Relaxed structures from a DFT study of In on S's site in free-standing monolayer 1T-SnS2

They can include metastable forms and reference structures, such as a clean host or a free molecule. Learned potentials proposed many of the starting structures, and made any amorphous part.

A slab (InS71Sn36, charge +1), relaxed in r2SCAN+rVV10:
108
Lattice="21.931 0 0 -10.9655 18.9928 0 0 0 19" pbc="T T F"
S 3.823 4.3 7.108
S 18.101 4.296 7.109
S 0.014 4.127 7.16
S -1.844 7.375 7.236
S 1.843 7.382 7.23
S 1.878 1.025 7.302
S 5.499 1.043 7.34
S 20.018 1.018 7.255
S 9.146 1.062 7.343
S 12.78 1.065 7.342
S 16.428 1.057 7.335
S 7.359 4.238 7.298
S 10.96 4.244 7.331
S 14.552 4.25 7.283
S 5.526 7.437 7.277
S 9.154 7.43 7.33
S 12.773 7.433 7.332
S 16.405 7.434 7.285
S -0.002 10.546 7.305
S -3.665 10.557 7.329
S 3.663 10.561 7.323
S -1.832 13.711 7.35
S 1.829 13.713 7.348
S -0.002 16.879 7.347
S 7.33 10.601 7.361
S 10.967 10.613 7.391
S 14.599 10.604 7.369
S -5.492 13.73 7.387
S 5.488 13.731 7.381
S 9.166 13.786 7.448
S -7.327 16.877 7.426
S -3.659 16.871 7.362
S 3.656 16.872 7.357
S 7.327 16.859 7.416
S 12.767 13.805 7.465
S 10.949 17.087 7.653
Sn 19.901 3.205 8.346
Sn 2.058 3.219 8.396
Sn 0.004 6.308 8.643
Sn 5.559 3.167 8.743
Sn 16.343 3.187 8.709
Sn 3.696 6.366 8.682
Sn 18.238 6.363 8.688
Sn 9.154 3.18 8.802
Sn 12.761 3.181 8.799
Sn 7.333 6.358 8.766
Sn 10.961 6.36 8.802
Sn 14.59 6.365 8.766
Sn -5.496 9.522 8.796
Sn -1.826 9.493 8.758
Sn 1.826 9.493 8.753
Sn 5.494 9.521 8.789
Sn 9.144 9.53 8.829
Sn 12.785 9.531 8.833
Sn -3.654 12.665 8.823
Sn -0.002 12.658 8.803
Sn 3.651 12.663 8.819
Sn -1.825 15.824 8.819
Sn 1.819 15.825 8.816
Sn -3.633 18.988 8.811
Sn -0.006 18.991 8.81
Sn 3.622 18.989 8.807
Sn 7.29 18.976 8.805
Sn -7.313 12.693 8.871
Sn 7.31 12.685 8.861
Sn 10.969 12.698 8.911
Sn -5.474 15.834 8.864
Sn 5.467 15.831 8.859
Sn -7.285 18.984 8.854
Sn 9.143 15.849 8.965
Sn -9.132 15.885 8.991
Sn 0.046 0.224 9.129
S -1.796 5.105 10.028
S 1.8 5.136 10.043
S 3.603 2.204 10.164
S 18.368 2.18 10.165
S 5.462 5.282 10.182
S 16.469 5.264 10.177
S -3.631 8.389 10.218
S -0.002 8.357 10.18
S 3.63 8.396 10.212
S 7.314 2.137 10.265
S 10.965 2.124 10.278
S 14.624 2.146 10.255
S 9.131 5.297 10.259
S 12.799 5.296 10.256
S 7.297 8.442 10.26
S 14.634 8.438 10.266
S 10.964 8.452 10.289
S -5.459 11.587 10.298
S -1.817 11.569 10.261
S 1.815 11.57 10.258
S 5.459 11.589 10.292
S 9.125 11.611 10.333
S 12.805 11.61 10.34
S -3.633 14.767 10.303
S 0 14.761 10.281
S 3.632 14.769 10.3
S -1.815 17.944 10.284
S 1.81 17.946 10.282
S -5.432 17.973 10.307
S 5.433 17.986 10.284
S -7.265 14.763 10.369
S 7.27 14.762 10.354
S 10.96 14.791 10.428
S -8.965 17.94 10.462
S 8.876 17.905 10.5
In 20.636 1.266 11.892

A slab (InS71Sn36, charge +1), relaxed in r2SCAN+rVV10:
108
Lattice="21.931 0 0 -10.9655 18.9928 0 0 0 19" pbc="T T F"
S -0.001 4.125 7.277
S 3.838 4.312 7.271
S 18.091 4.312 7.271
S 1.907 0.985 7.379
S 20.022 0.984 7.378
S -1.854 7.356 7.429
S 1.852 7.356 7.429
S 5.517 1.04 7.516
S 16.412 1.041 7.516
S 7.369 4.233 7.506
S 14.561 4.233 7.507
S 5.549 7.439 7.467
S 9.161 7.421 7.544
S 12.768 7.421 7.545
S 16.381 7.439 7.468
S -3.662 10.543 7.536
S -0.001 10.524 7.518
S 3.661 10.543 7.535
S 9.153 1.053 7.56
S 12.777 1.054 7.56
S 10.965 4.234 7.557
S 7.333 10.595 7.566
S 10.965 10.603 7.592
S 14.596 10.595 7.567
S -5.485 13.714 7.581
S -1.827 13.695 7.562
S 1.826 13.695 7.562
S 5.484 13.714 7.58
S 9.162 13.788 7.638
S 12.768 13.788 7.638
S -7.316 16.85 7.58
S -3.649 16.859 7.561
S -0.001 16.866 7.565
S 3.648 16.859 7.56
S 7.315 16.85 7.58
S 10.965 17.098 7.803
Sn 2.044 3.159 8.456
Sn 19.886 3.159 8.456
Sn -0.001 6.28 8.804
Sn 3.731 6.359 8.841
Sn 18.199 6.359 8.842
Sn 5.558 3.15 8.926
Sn 16.372 3.15 8.927
Sn 9.158 3.166 9.022
Sn 12.772 3.166 9.022
Sn 7.345 6.349 8.974
Sn 10.965 6.35 9.024
Sn 14.584 6.349 8.975
Sn -1.828 9.48 8.967
Sn 1.827 9.48 8.967
Sn 5.503 9.52 8.995
Sn 9.147 9.528 9.036
Sn 12.782 9.528 9.037
Sn 16.427 9.52 8.996
Sn -0.001 12.646 9.02
Sn -3.656 12.656 9.03
Sn 3.655 12.656 9.029
Sn -5.479 15.827 9.048
Sn -1.825 15.813 9.031
Sn 1.823 15.813 9.031
Sn 5.478 15.827 9.047
Sn -7.309 18.971 8.977
Sn -3.636 18.976 9.01
Sn -0.001 18.979 9.032
Sn 3.635 18.976 9.011
Sn 7.307 18.971 8.976
Sn -7.321 12.694 9.059
Sn 7.319 12.694 9.058
Sn 10.965 12.707 9.097
Sn -9.15 15.89 9.139
Sn 9.148 15.89 9.139
Sn -0.001 0.238 9.362
S -1.757 5.04 10.197
S 1.755 5.039 10.197
S 3.56 2.194 10.295
S 18.371 2.194 10.295
S 5.443 5.265 10.369
S 16.486 5.265 10.37
S 0 8.313 10.37
S -3.629 8.357 10.406
S 3.627 8.357 10.405
S 7.298 2.128 10.468
S 10.965 2.113 10.5
S 14.631 2.128 10.468
S 9.126 5.286 10.478
S 12.803 5.286 10.478
S 7.295 8.431 10.467
S 10.965 8.449 10.501
S 14.634 8.431 10.468
S -5.465 11.58 10.498
S -1.818 11.551 10.471
S 1.817 11.551 10.471
S 5.463 11.58 10.497
S 9.127 11.612 10.531
S 12.802 11.612 10.532
S -0.001 14.747 10.495
S -7.28 14.772 10.542
S -3.642 14.76 10.504
S 3.64 14.76 10.503
S 7.278 14.772 10.541
S -1.822 17.934 10.496
S 1.821 17.934 10.496
S -5.462 17.975 10.475
S 5.46 17.974 10.474
S 10.965 14.799 10.598
S -8.984 17.959 10.61
S 8.982 17.958 10.61
In -0.005 3.042 11.729

A slab (InS71Sn36, net moment 1 μB), relaxed in r2SCAN+rVV10:
108
Lattice="21.931 0 0 -10.9655 18.9928 0 0 0 19" pbc="T T F"
S 3.837 4.339 7.225
S 19.923 0.953 7.329
S 1.846 1.096 7.275
S 0.029 4.27 7.321
S 5.491 1.062 7.397
S 7.373 4.239 7.424
S 1.826 7.407 7.435
S 5.524 7.435 7.432
S -7.327 16.872 7.422
S 9.142 1.062 7.467
S 12.779 1.054 7.505
S 16.396 1.065 7.522
S 10.998 4.224 7.492
S 14.656 4.218 7.539
S 16.479 7.349 7.544
S -1.848 7.386 7.486
S 9.171 7.399 7.472
S 12.822 7.381 7.509
S -3.658 10.548 7.492
S 14.63 10.541 7.498
S -0.016 10.558 7.472
S 3.659 10.558 7.476
S 7.323 10.563 7.484
S 10.98 10.553 7.49
S -5.489 13.716 7.472
S -1.84 13.717 7.479
S 1.815 13.714 7.482
S 5.469 13.702 7.493
S 9.135 13.707 7.484
S 12.785 13.721 7.483
S 7.278 16.844 7.495
S -3.664 16.878 7.451
S -0.014 16.883 7.482
S 3.627 16.876 7.491
S 10.935 16.866 7.456
S 18.354 4.151 7.634
Sn 2.006 3.296 8.455
Sn 3.627 0.009 8.836
Sn 21.855 0.035 8.771
Sn 5.53 3.176 8.833
Sn 7.301 0.001 8.903
Sn 9.156 3.17 8.934
Sn -0.011 6.329 8.909
Sn 7.335 6.346 8.907
Sn 3.683 6.384 8.854
Sn 1.823 9.507 8.925
Sn 5.494 9.511 8.941
Sn -7.31 12.667 8.946
Sn -3.663 12.663 8.948
Sn -0.011 12.661 8.945
Sn -9.149 15.848 8.934
Sn -5.497 15.839 8.916
Sn -1.841 15.829 8.938
Sn 9.114 15.802 8.941
Sn 7.264 18.975 8.931
Sn 10.953 -0.002 8.952
Sn -1.677 3.051 8.999
Sn 12.801 3.161 8.979
Sn 16.455 3.156 9.03
Sn -3.616 6.302 9.037
Sn 10.986 6.334 8.958
Sn 14.642 6.325 9.001
Sn -5.471 9.489 8.971
Sn -1.826 9.491 8.955
Sn 9.152 9.503 8.95
Sn 12.805 9.496 8.964
Sn 3.642 12.659 8.952
Sn 7.306 12.658 8.961
Sn 10.969 12.664 8.953
Sn 1.811 15.822 8.95
Sn 5.454 15.809 8.961
Sn 3.632 18.981 8.981
S 3.531 2.185 10.191
S 1.85 5.151 10.228
S 5.469 5.267 10.316
S -9.114 17.981 10.342
S -5.518 17.981 10.346
S 7.27 2.126 10.364
S 10.936 2.109 10.425
S 9.129 5.279 10.398
S 12.788 5.278 10.445
S 0.037 8.436 10.391
S 3.661 8.417 10.384
S 7.314 8.433 10.4
S 10.968 8.444 10.424
S 14.625 8.45 10.445
S -3.648 8.463 10.444
S -5.486 11.623 10.42
S -1.829 11.61 10.415
S 1.824 11.601 10.41
S 5.475 11.594 10.423
S 9.144 11.605 10.421
S 12.795 11.617 10.421
S -7.32 14.797 10.393
S -3.676 14.79 10.4
S -0.019 14.772 10.412
S 3.631 14.751 10.425
S 7.309 14.754 10.428
S 10.957 14.792 10.407
S -1.857 17.947 10.399
S 1.795 17.926 10.43
S 5.452 17.894 10.42
S 9.068 17.93 10.444
S 14.586 2.104 10.461
S 16.456 5.266 10.491
S -1.756 5.387 10.479
S 18.122 1.948 10.566
In 20.69 1.514 11.775

A slab (InS71Sn36, net moment 1 μB), relaxed in r2SCAN+rVV10:
108
Lattice="21.931 0 0 -10.9655 18.9928 0 0 0 19" pbc="T T F"
S 18.072 4.328 7.236
S 20.013 1.053 7.302
S -0.021 4.229 7.287
S 1.987 0.977 7.393
S 16.425 1.07 7.445
S 14.543 4.254 7.44
S -1.844 7.401 7.409
S 1.848 7.393 7.434
S 16.397 7.443 7.447
S 5.523 1.051 7.537
S 9.146 1.065 7.518
S 12.776 1.073 7.488
S 3.682 4.223 7.491
S 7.306 4.23 7.525
S 10.939 4.242 7.507
S 5.486 7.394 7.503
S 9.126 7.411 7.518
S 12.76 7.425 7.497
S -3.669 10.565 7.488
S 0.003 10.56 7.463
S 3.658 10.56 7.484
S 7.315 10.577 7.517
S 10.957 10.594 7.54
S 14.597 10.594 7.524
S -5.483 13.722 7.537
S -1.83 13.718 7.499
S 1.829 13.719 7.488
S 5.484 13.729 7.505
S -3.646 16.877 7.524
S -0.002 16.887 7.495
S 3.652 16.878 7.476
S 7.322 16.862 7.506
S 9.159 13.764 7.563
S 12.777 13.78 7.589
S -7.295 16.863 7.57
S 10.96 16.998 7.674
Sn 19.92 3.256 8.417
Sn 16.366 3.19 8.848
Sn 0.008 6.312 8.841
Sn 14.598 0.003 8.93
Sn 18.277 -0.001 8.89
Sn 1.875 3.124 8.874
Sn 14.589 6.362 8.927
Sn 18.245 6.376 8.85
Sn -1.826 9.501 8.918
Sn 1.821 9.491 8.926
Sn 0.001 12.663 8.949
Sn 7.33 -0.001 8.996
Sn 10.962 0.004 8.967
Sn 0.112 0.207 9.001
Sn 5.499 3.157 9.001
Sn 9.133 3.177 8.99
Sn 12.763 3.183 8.957
Sn 3.649 6.331 8.954
Sn 7.301 6.343 8.985
Sn 10.947 6.354 8.977
Sn -5.497 9.523 8.958
Sn 5.477 9.508 8.965
Sn 9.13 9.52 8.991
Sn 12.778 9.526 8.989
Sn -7.312 12.688 9.016
Sn -3.652 12.667 8.976
Sn 3.653 12.667 8.958
Sn 7.306 12.684 8.988
Sn 10.965 12.695 9.036
Sn -5.468 15.829 9.017
Sn -1.822 15.829 8.971
Sn 1.825 15.832 8.951
Sn 5.476 15.843 8.968
Sn -7.272 18.983 9.016
Sn -9.122 15.877 9.096
Sn 9.149 15.858 9.055
S 18.418 2.183 10.245
S -1.829 5.12 10.186
S 16.466 5.267 10.329
S 10.982 2.122 10.442
S 14.643 2.144 10.391
S 1.776 5.32 10.376
S 5.468 5.287 10.442
S 12.799 5.295 10.419
S -3.648 8.404 10.383
S -0.025 8.399 10.355
S 3.635 8.443 10.409
S 14.624 8.44 10.425
S 7.297 8.457 10.445
S -1.821 11.588 10.414
S 1.818 11.593 10.41
S 5.464 11.612 10.436
S 0.009 14.769 10.424
S 3.646 14.784 10.425
S -1.801 17.937 10.448
S 1.825 17.951 10.418
S 5.448 17.996 10.385
S 3.703 2.1 10.471
S 7.337 2.125 10.467
S 9.137 5.296 10.451
S 10.96 8.455 10.452
S -5.466 11.59 10.452
S 9.123 11.62 10.469
S 12.793 11.611 10.481
S -7.279 14.753 10.508
S -3.628 14.761 10.456
S 7.28 14.775 10.458
S 10.959 14.793 10.529
S -5.43 17.94 10.476
S -9.004 17.924 10.558
S 8.864 17.898 10.577
In 20.948 1.181 11.764

A slab (InS71Sn36, charge +1), relaxed in HSE06:
108
Lattice="21.9573 0 0 -10.9787 19.0156 0 0 0 19" pbc="T T F"
S 0 4.116 7.211
S 3.851 4.314 7.182
S 18.106 4.314 7.18
S 1.914 0.983 7.341
S 20.044 0.982 7.339
S -1.856 7.352 7.338
S 1.857 7.351 7.339
S 5.528 1.034 7.44
S 16.43 1.034 7.438
S 7.38 4.232 7.416
S 14.577 4.232 7.415
S 5.566 7.448 7.367
S 12.782 7.429 7.45
S 16.391 7.448 7.366
S -3.667 10.549 7.442
S 0 10.525 7.424
S 3.667 10.549 7.442
S 9.165 1.047 7.468
S 12.792 1.047 7.468
S 10.978 4.234 7.462
S 9.175 7.428 7.45
S 7.346 10.609 7.478
S 10.979 10.62 7.51
S 14.611 10.609 7.478
S -5.493 13.727 7.499
S -1.829 13.702 7.47
S 1.829 13.702 7.47
S 5.493 13.726 7.498
S -7.329 16.867 7.521
S -3.654 16.87 7.476
S 0 16.877 7.472
S 3.654 16.87 7.475
S 7.329 16.867 7.52
S 9.176 13.81 7.576
S 12.781 13.81 7.577
S 10.979 17.129 7.793
Sn 2.068 3.162 8.365
Sn 19.889 3.162 8.362
Sn 0 6.273 8.694
Sn 3.752 6.369 8.723
Sn 18.206 6.369 8.721
Sn 5.578 3.144 8.831
Sn 16.379 3.144 8.83
Sn 9.174 3.164 8.914
Sn 12.784 3.164 8.913
Sn 7.361 6.353 8.864
Sn 10.979 6.354 8.914
Sn 14.597 6.353 8.863
Sn -1.831 9.483 8.856
Sn 1.831 9.483 8.857
Sn 5.513 9.529 8.885
Sn 9.161 9.537 8.932
Sn 12.797 9.537 8.932
Sn 16.444 9.529 8.884
Sn -3.66 12.665 8.923
Sn 0 12.653 8.91
Sn 3.66 12.665 8.923
Sn -1.825 15.825 8.924
Sn 1.825 15.825 8.924
Sn -7.312 18.991 8.904
Sn -3.635 18.991 8.909
Sn 0 18.994 8.922
Sn 3.635 18.991 8.908
Sn 7.312 18.991 8.903
Sn -7.327 12.704 8.965
Sn 7.327 12.704 8.965
Sn 10.979 12.72 9.015
Sn -5.483 15.841 8.957
Sn 5.483 15.841 8.956
Sn -9.153 15.901 9.083
Sn 9.153 15.901 9.082
Sn 0 0.205 9.389
S -1.762 5.038 10.082
S 1.761 5.038 10.084
S 3.593 2.202 10.195
S 18.365 2.202 10.193
S 5.455 5.274 10.245
S 16.502 5.274 10.243
S 0 8.311 10.242
S -3.636 8.359 10.277
S 3.635 8.359 10.278
S 7.304 8.436 10.342
S 14.653 8.435 10.342
S -1.818 11.554 10.346
S 1.818 11.554 10.346
S 7.323 2.127 10.353
S 10.979 2.111 10.376
S 14.635 2.127 10.352
S 9.141 5.29 10.353
S 12.817 5.29 10.352
S 10.979 8.453 10.378
S -5.465 11.583 10.378
S 5.465 11.583 10.378
S 9.136 11.615 10.422
S 12.822 11.615 10.422
S -7.272 14.77 10.445
S -3.638 14.767 10.387
S 0 14.755 10.372
S 3.638 14.767 10.386
S 7.271 14.77 10.444
S -1.818 17.948 10.375
S 1.818 17.948 10.374
S -5.449 17.989 10.37
S 5.449 17.99 10.368
S 10.978 14.8 10.516
S -8.946 17.948 10.553
S 8.945 17.948 10.552
In -0.005 3.275 11.82

A slab (InS71Sn36, net moment 1 μB), relaxed in HSE06:
108
Lattice="21.9573 0 0 -10.9787 19.0156 0 0 0 19" pbc="T T F"
S 1.853 1.102 7.217
S 3.854 4.353 7.152
S 19.935 0.961 7.311
S 5.501 1.065 7.329
S 0.02 4.268 7.305
S 9.154 1.062 7.401
S 7.387 4.244 7.355
S 11.018 4.227 7.432
S -1.85 7.388 7.449
S 1.828 7.415 7.38
S 5.534 7.444 7.364
S 9.188 7.406 7.405
S 14.653 10.548 7.438
S -3.66 10.556 7.434
S -0.017 10.569 7.409
S 3.664 10.57 7.408
S 7.335 10.575 7.416
S 10.998 10.562 7.426
S -5.494 13.73 7.404
S -1.843 13.732 7.411
S 1.816 13.73 7.415
S 5.477 13.718 7.43
S 9.145 13.719 7.424
S 12.803 13.733 7.42
S -7.336 16.889 7.354
S -3.667 16.898 7.383
S -0.014 16.904 7.418
S 3.63 16.897 7.435
S 10.944 16.864 7.394
S 12.797 1.054 7.453
S 16.413 1.068 7.494
S 14.684 4.219 7.507
S 16.51 7.346 7.51
S 12.847 7.385 7.455
S 7.286 16.863 7.452
S 18.388 4.143 7.648
Sn 2.027 3.311 8.368
Sn 21.873 0.002 8.691
Sn 5.543 3.181 8.749
Sn 3.631 0.01 8.751
Sn 7.311 0 8.82
Sn 3.692 6.399 8.777
Sn 7.348 6.354 8.822
Sn 1.828 9.521 8.844
Sn -5.502 15.857 8.831
Sn 9.168 3.173 8.853
Sn 12.814 3.163 8.914
Sn -0.006 6.34 8.859
Sn 11.003 6.341 8.881
Sn 14.663 6.33 8.946
Sn -5.474 9.499 8.903
Sn -1.825 9.502 8.886
Sn 5.504 9.523 8.857
Sn 9.167 9.512 8.868
Sn 12.824 9.504 8.888
Sn -7.315 12.678 8.865
Sn -3.665 12.677 8.866
Sn -0.01 12.676 8.862
Sn 3.646 12.672 8.868
Sn 7.315 12.668 8.882
Sn 10.985 12.675 8.875
Sn -1.843 15.846 8.855
Sn 1.812 15.839 8.871
Sn 5.456 15.822 8.889
Sn 9.118 15.809 8.877
Sn -9.154 15.86 8.857
Sn -0.013 19.012 8.876
Sn 3.632 19 8.921
Sn 7.266 18.994 8.888
Sn -1.674 3.053 9.018
Sn 16.469 3.154 9.005
Sn -3.613 6.313 9.008
S 3.544 2.193 10.09
S 1.876 5.167 10.141
S 5.483 5.274 10.216
S -9.112 17.991 10.247
S -5.522 18.003 10.245
S 7.28 2.128 10.266
S 10.942 2.11 10.335
S 9.141 5.285 10.301
S 3.673 8.435 10.288
S 7.327 8.443 10.3
S 0.049 8.464 10.307
S 10.982 8.454 10.33
S -5.492 11.64 10.327
S -1.829 11.629 10.321
S 1.828 11.617 10.312
S 5.483 11.605 10.325
S 9.157 11.614 10.325
S 12.813 11.63 10.326
S -7.322 14.809 10.297
S -3.68 14.808 10.3
S -0.02 14.787 10.315
S 3.631 14.761 10.332
S 7.312 14.758 10.342
S 10.973 14.803 10.316
S 1.789 17.941 10.343
S 5.445 17.893 10.345
S -1.863 17.966 10.302
S 14.579 2.099 10.394
S 12.798 5.284 10.363
S 16.47 5.277 10.438
S -1.747 5.445 10.443
S -3.652 8.493 10.372
S 14.642 8.464 10.363
S 9.079 17.939 10.369
S 18.081 1.908 10.541
In 20.586 1.485 11.848

A slab (InS71Sn36, charge -1), relaxed in r2SCAN+rVV10:
108
Lattice="21.931 0 0 -10.9655 18.9928 0 0 0 19" pbc="T T F"
S 1.938 1.085 7.294
S 3.861 4.341 7.298
S 19.844 0.967 7.432
S 0.05 4.287 7.387
S 5.497 1.054 7.491
S 9.15 1.063 7.547
S 7.382 4.241 7.505
S -1.855 7.383 7.55
S 1.838 7.42 7.495
S 5.533 7.442 7.513
S -0.011 10.563 7.531
S -1.832 13.716 7.547
S -7.323 16.858 7.549
S -3.657 16.867 7.528
S 12.783 1.052 7.603
S 11.001 4.225 7.583
S 16.471 7.347 7.627
S 9.174 7.407 7.563
S 12.822 7.384 7.603
S -3.655 10.548 7.554
S 14.625 10.547 7.582
S 3.671 10.569 7.556
S 7.331 10.581 7.59
S 10.979 10.57 7.6
S -5.483 13.717 7.553
S 1.826 13.718 7.566
S 5.474 13.715 7.612
S 9.143 13.749 7.648
S 12.778 13.739 7.616
S -0.003 16.883 7.562
S 3.636 16.872 7.608
S 10.951 16.862 7.635
S 16.395 1.052 7.657
S 14.662 4.21 7.652
S 7.274 16.847 7.665
S 18.361 4.15 7.779
Sn 1.996 3.3 8.491
Sn -0.089 0.183 8.723
Sn 5.528 3.176 8.911
Sn 3.678 6.384 8.924
Sn 3.634 -0.001 8.953
Sn 10.96 -0.002 9.037
Sn 9.155 3.172 9.019
Sn -0.01 6.306 8.958
Sn 7.335 6.347 8.989
Sn 10.988 6.337 9.048
Sn -5.468 9.487 9.042
Sn -1.82 9.48 9.011
Sn 1.827 9.504 8.986
Sn 5.496 9.515 9.028
Sn -7.304 12.666 9.039
Sn -3.656 12.657 9.013
Sn -0.004 12.658 9.011
Sn 3.65 12.662 9.045
Sn -5.488 15.835 9.015
Sn -1.833 15.827 9.008
Sn 1.818 15.825 9.042
Sn -3.651 18.991 8.979
Sn 12.803 3.162 9.078
Sn -3.618 6.297 9.126
Sn 14.647 6.32 9.099
Sn 9.154 9.51 9.052
Sn 12.806 9.499 9.058
Sn 7.309 12.672 9.086
Sn 10.968 12.677 9.087
Sn 5.463 15.819 9.107
Sn -9.147 15.855 9.104
Sn 3.636 18.985 9.098
Sn 7.277 18.99 9.115
Sn 16.467 3.139 9.168
Sn 9.116 15.852 9.151
Sn -1.737 3.056 9.322
S 3.505 2.196 10.263
S 1.865 5.161 10.291
S 7.271 2.133 10.445
S 5.471 5.268 10.391
S 0.045 8.436 10.441
S -5.462 17.985 10.437
S 10.923 2.111 10.512
S 9.127 5.283 10.483
S 12.779 5.286 10.54
S 3.664 8.415 10.457
S 7.313 8.429 10.488
S 10.969 8.442 10.518
S -3.648 8.475 10.51
S 14.627 8.456 10.53
S -5.469 11.612 10.494
S -1.823 11.602 10.475
S 1.822 11.596 10.481
S 5.467 11.579 10.523
S 9.145 11.591 10.542
S 12.807 11.604 10.525
S 3.616 14.744 10.534
S -7.279 14.753 10.502
S -3.656 14.779 10.476
S -0.019 14.764 10.486
S -1.843 17.944 10.475
S 1.78 17.924 10.527
S 14.552 2.111 10.579
S 16.444 5.288 10.601
S -1.752 5.481 10.603
S 7.285 14.719 10.582
S 10.973 14.773 10.574
S -8.881 17.86 10.608
S 5.416 17.906 10.568
S 18.108 1.995 10.692
S 8.948 17.84 10.682
In 0.042 0.582 11.706

A slab (InS71Sn36, charge -1), relaxed in r2SCAN+rVV10:
108
Lattice="21.931 0 0 -10.9655 18.9928 0 0 0 19" pbc="T T F"
S 0.093 4.299 7.298
S 3.875 4.335 7.311
S 19.909 0.858 7.444
S 1.911 1.059 7.408
S 5.522 1.041 7.509
S 7.393 4.231 7.531
S 1.844 7.393 7.506
S 5.546 7.433 7.528
S -0.005 10.55 7.542
S -3.646 16.859 7.542
S 12.794 1.041 7.62
S 9.167 1.054 7.567
S 11.009 4.219 7.606
S 18.257 4.212 7.638
S -1.847 7.383 7.557
S 9.182 7.401 7.589
S 12.821 7.383 7.621
S 16.466 7.357 7.628
S -3.649 10.545 7.566
S 3.678 10.55 7.57
S 7.341 10.572 7.612
S 10.985 10.571 7.633
S 14.624 10.55 7.604
S -5.482 13.712 7.57
S -1.824 13.706 7.557
S 1.836 13.704 7.577
S 5.484 13.699 7.626
S -7.323 16.853 7.568
S 0.008 16.872 7.575
S 3.646 16.861 7.621
S 16.408 1.031 7.672
S 14.657 4.202 7.658
S 9.158 13.748 7.68
S 12.776 13.748 7.652
S 7.29 16.826 7.675
S 10.954 16.983 7.803
Sn 2.038 3.241 8.5
Sn -1.704 2.991 8.719
Sn 5.548 3.151 8.94
Sn 3.695 6.358 8.928
Sn 3.635 -0.002 8.975
Sn 9.169 3.16 9.043
Sn -0.004 6.307 8.961
Sn 7.345 6.336 9.013
Sn -1.816 9.482 9.026
Sn 1.835 9.494 8.998
Sn 5.505 9.5 9.045
Sn 0.004 12.65 9.021
Sn -3.653 12.657 9.026
Sn -5.487 15.836 9.026
Sn -1.826 15.818 9.019
Sn -3.642 18.981 8.997
Sn 12.81 3.15 9.097
Sn -3.626 6.301 9.112
Sn 10.994 6.33 9.074
Sn 14.645 6.317 9.101
Sn -5.467 9.492 9.055
Sn 9.163 9.504 9.078
Sn 12.81 9.498 9.084
Sn -7.304 12.672 9.063
Sn 3.658 12.651 9.058
Sn 7.319 12.663 9.106
Sn 10.977 12.683 9.129
Sn 1.828 15.813 9.054
Sn 5.474 15.806 9.117
Sn 0.005 18.98 9.053
Sn 3.646 18.972 9.115
Sn 7.298 18.956 9.127
Sn 16.468 3.125 9.156
Sn 9.131 15.848 9.192
Sn -9.142 15.869 9.15
Sn -0.046 0.124 9.348
S 3.584 2.195 10.304
S 1.83 5.094 10.274
S 5.476 5.26 10.409
S 0.057 8.427 10.449
S 7.301 2.122 10.47
S 10.943 2.1 10.534
S 9.137 5.273 10.509
S 3.66 8.386 10.465
S 7.318 8.419 10.51
S 10.978 8.434 10.544
S 14.637 8.444 10.544
S -3.646 8.469 10.514
S -5.461 11.609 10.511
S -1.815 11.595 10.488
S 1.83 11.583 10.492
S 5.467 11.562 10.538
S 3.625 14.732 10.544
S -7.267 14.755 10.53
S -3.648 14.772 10.487
S -0.01 14.753 10.497
S -1.832 17.931 10.49
S 1.791 17.911 10.543
S -5.456 17.972 10.455
S 14.572 2.106 10.589
S 12.795 5.279 10.557
S 16.464 5.271 10.582
S -1.758 5.525 10.612
S 9.147 11.581 10.57
S 12.819 11.597 10.556
S 7.282 14.706 10.603
S 10.981 14.757 10.627
S -8.913 17.895 10.624
S 5.428 17.89 10.58
S 18.105 1.986 10.689
S 8.956 17.841 10.712
In -1.29 2.894 11.702
